DFT results

HfF₄(-111) facet, reaction Hf* + 4 F* + 3 Zn(C2H5)2(g) → Hf vacancy + HfF(C2H5)3(g) + 3 ZnF(C2H5)(g) at a top Hf atom (originally bonded to 6 F), simulation cell with a 1.78 nm² cross-section parallel to the surface / rev-vdW-DF2//r2SCAN+rVV10 (remark: r2SCAN+rVV10 missed its lab check on which materials etch) / total reaction energy per atom removed: 5.83 eV
GaF3(01-12) with one added GaF3 unit, reaction Ga* + 3 F* + 3 SiBr4(g) → GaBr3(g) + 3 SiFBr3(g) at the added Ga atom (originally bonded to 6 F), 2.01 nm² cell / r2SCAN+rVV10 (remark: this method missed its lab check on which materials etch) / total reaction energy per atom removed: -0.21 eV